Calculated properties

formula; system; functional; remark; result
bare W(110) surface; "reaction Si(OH)(OtBu)3 → Si(OH)(OtBu)2* + OtBu* (Si(OH)(OtBu)3 = tris(tert-butoxy)(hydroxy)silane) at a full inhibitor layer of aniline (bound by aniline → C6H6N* + ½ H2; 2.7 per nm²), less one molecule per cell,, simulation cell cross-section 1.48 nm²"; optB88-vdW//r2SCAN+rVV10; not checked against measurements; reaction energy before product desorption, relative to the separated reactants 0.27 eV
a-HfO2 with a surface OH coverage of 6.7 per nm²; "reaction Hf(NMe2)4 → HfC8H24N4(H)* (in which the surface's O-H bond parts, with what it took from the surface in brackets; Hf(NMe2)4 = tetrakis(dimethylamido)hafnium) at a full inhibitor layer of butyltrihydroxysilane (bound by Si(nBu)(OH)3 + OH* → SiC4H11O3* + H2O; 4.2 per nm²), less one molecule per cell,, simulation cell cross-section 1.19 nm²"; r2SCAN+rVV10; "not checked against measurements; one patch of a glass that a learned potential made; the reference layer relaxed to a lower form"; reaction energy before product desorption, relative to the separated reactants -1.70 eV
Si(100)-(2×1), with one NH2 and one H on each dimer, and every NH2 on the same side of the row; reaction Si-H* + Hf(MeCp)2Me(OMe) → Si-Hf(MeCp)2(OMe)* + CH4 (Hf(MeCp)2Me(OMe) = methoxo(methyl)bis(methylcyclopentadienyl)hafnium), 1.18 nm² cell; optB88-vdW//r2SCAN+rVV10; not checked against measurements; "reaction energy between isolated reactants and isolated products -0.83 eV; ΔEr for non-interacting reactants going to non-interacting products, with the surface annealed -1.03 eV"
bare (100) face of TiN; "reaction AlHMe2 → C2H6Al* + H* (by C-H scission, on the surface's metal atoms; AlHMe2 = hydridodimethylaluminium) at a full inhibitor layer of butanethiol (bound by BuSH → C4H9S* + ½ H2; 5.6 per nm²), simulation cell cross-section 1.78 nm²"; r2SCAN+rVV10; "not checked against measurements; other bonds change too; the inhibitors move aside, over an unknown barrier; the reference layer relaxed to a lower form"; reaction energy before product desorption, relative to the separated reactants 0.92 eV
amorphous Si3N4 with 4.3×10¹⁴ cm⁻² NH2 and 4.3×10¹⁴ cm⁻² NH; "reaction [C6H5O]* + Ru(tmm)(CO)3 → [C6H5O]Ru(tmm)(CO)2* + CO (Ru(tmm)(CO)3 = tricarbonyl(trimethylenemethane)ruthenium) at a full inhibitor layer of phenol (bound by phenol → C6H5O* + H*; 1.7 per nm²), simulation cell cross-section 1.16 nm²"; r2SCAN+rVV10; "not checked against measurements; a product has no bond to the surface, and might desorb; its edge-sharing tetrahedra may be unusually reactive; one patch of a glass that a learned potential made; the slab has a lower form"; "reaction energy before product desorption, relative to the separated reactants 1.01 eV; reaction energy between isolated reactants and isolated products 1.20 eV"
distorted bare cubic TaN(100) surface; "reaction EtOH → OEt* + H* (by O-H scission, on the surface's metal atoms; EtOH = ethanol), simulation cell cross-section 1.54 nm²"; rev-vdW-DF2//r2SCAN+rVV10; "not checked against measurements; a structure isn't fully relaxed; its electronic state is in doubt; the ideal slab's distortion is peculiar to this cell"; reaction energy before product desorption, relative to the separated reactants -2.22 eV
bare Ru(10-10) surface; "reaction [C5H14NSi]* + HfCl4 → Cl* + [C5H14NSi]HfCl3* at a full inhibitor layer of (dimethylamino)trimethylsilane (bound by SiMe3(NMe2) → SiC5H14N* + ½ H2; 2.2 per nm²), simulation cell cross-section 0.92 nm²"; rev-vdW-DF2//r2SCAN+rVV10; "not checked against measurements; a product has no bond to the surface, and might desorb; its electronic state is in doubt; r2SCAN+rVV10's magnetism here may be an artefact"; reaction energy before product desorption, relative to the separated reactants -0.33 eV
bare Cu(100) surface; reaction Ru(EtCp)2 → Ru(EtCp)* + EtCp* (Ru(EtCp)2 = bis(ethylcyclopentadienyl)ruthenium), simulation cell cross-section 1.01 nm²; rev-vdW-DF2//r2SCAN+rVV10; not checked against measurements; E(adsorbed products) − E(separated reactants), with the surface annealed -1.16 eV
α-cristobalite SiO2(101) surface with 4.9 OCH3 groups per nm²; reaction HfCl4 → HfCl3* + Cl* (opening one of the surface's Si-O bonds), simulation cell cross-section 1.63 nm²; r2SCAN+rVV10; not checked against measurements; reaction energy before product desorption, relative to the separated reactants 0.41 eV
Mo(110)-(2×1)-O (0.5 ML, threefold hollow sites); "reaction [C4H9S]* + HfCl4 → Cl* + [C4H9S]HfCl3 at a full inhibitor layer of butanethiol (bound by BuSH → C4H9S* + ½ H2; 5.0 per nm²), simulation cell cross-section 1.82 nm²"; r2SCAN+rVV10; not checked against measurements; reaction energy between isolated reactants and isolated products 1.07 eV
wz-CoO(0001) with 5.7 bridging OH nm⁻², as a model of the native oxide on cobalt; "reaction C4H9S* + H2 → BuSH + H* at a full inhibitor layer of butanethiol (bound by BuSH + OH* → C4H9S* + H2O; 5.7 per nm²), simulation cell cross-section 1.40 nm²"; rev-vdW-DF2//r2SCAN+rVV10; "r2SCAN+rVV10 missed its lab check on layers' densities and losses; the reference surface relaxed to a lower form; the surface rearranged as it relaxed; this method nearly closes the oxide's gap"; reaction energy between isolated reactants and isolated products 1.50 eV
a-Al2O3 with a surface OH coverage of 7.2 per nm²; "reaction [C6H5O3P]H* + MoCl5 → [C6H5O3P]MoCl4* + HCl at a full inhibitor layer of phenylphosphonic acid (bound by PhPO3H2 + OH* → PC6H6O3* + H2O; 3.6 per nm²), less one molecule per cell,, simulation cell cross-section 1.11 nm²"; rev-vdW-DF2//r2SCAN+rVV10; "not checked against measurements; one patch of a glass that a learned potential made; the reference layer relaxed to a lower form; the slab has a lower form"; reaction energy between isolated reactants and isolated products 0.03 eV
a-TiO2 with a surface OH coverage of 4.1 per nm²; "reaction O-H* + TiCl4 → O-TiCl3* + HCl at a full inhibitor layer of acetylacetone (enol) (bound by Hacac + OH* → C5H7O2* + H2O; 2.0 per nm²), simulation cell cross-section 1.46 nm²"; rev-vdW-DF2//r2SCAN+rVV10; "not checked against measurements; one patch of a glass that a learned potential made"; reaction energy between isolated reactants and isolated products -0.15 eV
native oxide of molybdenum, modeled as amorphous MoO3 with 4.1 OH per nm²; reaction O-H* + Ru(EtCp)(dmpd) → O-Ru(dmpd)* + EtCpH (Ru(EtCp)(dmpd) = (2,4-dimethylpentadienyl)(ethylcyclopentadienyl)ruthenium), simulation cell cross-section 1.46 nm²; r2SCAN+rVV10; "not checked against measurements; one patch of a glass that a learned potential made"; "reaction energy before product desorption, relative to the separated reactants -0.86 eV; reaction energy between isolated reactants and isolated products 0.18 eV; by-product desorption energy 1.04 eV"
a-InGaZnO4 with a surface OH coverage of 6.9 per nm²; reaction Hf(NEtMe)4 → Hf(NEtMe)3* + NEtMe* (Hf(NEtMe)4 = tetrakis(ethylmethylamido)hafnium), simulation cell cross-section 2.33 nm²; r2SCAN+rVV10; "not checked against measurements; one patch of a glass that a learned potential made; the slab has a lower form"; reaction energy before product desorption, relative to the separated reactants -1.80 eV
hydroxylated wurtzite ZnO(0001), with 5.6 bridging OH per nm²; "reaction O-H* + HfCl4 → O-HfCl3* + HCl at a full inhibitor layer of (dimethylamino)trimethylsilane (bound by SiMe3(NMe2) + H* → SiC3H9* + C2H7N; 2.8 per nm²), less one molecule per cell,, 1.44 nm² cell"; r2SCAN+rVV10; "not checked against measurements; the polar slab has an unscreened field"; reaction energy between isolated reactants and isolated products -2.10 eV